Calculated properties

amorphous InGaZnO4 with a low mass density of 5.53 g cm⁻³, O atom (bonded to 1 In, 1 Ga and 1 Zn at 1.87 to 2.03 Å), pristine, quenched model 1 by HSE06 on r²SCAN geometries (remark: such values missed their lab check; a learned potential made the glass) -> nuclear quadrupole coupling constant C_Q of ¹⁷O 4.18 MHz